Calculated properties

formula & system & method & remark & lowest-energy charge state when the Fermi level lies at the valence band edge of bixbyite In2O3 [e] & thermodynamically stable charge state q at EF = Ec of bixbyite In2O3 [e] \\
\hline
near-interface In vacancy with 2 incorporated H atoms in an amorphous Al2O3/bixbyite In2O3(001) stack & 3.7 Å into the bixbyite In2O3 from interface 1 & HISS & one site in one model; shallow levels aren't counted & 2 & -1 \\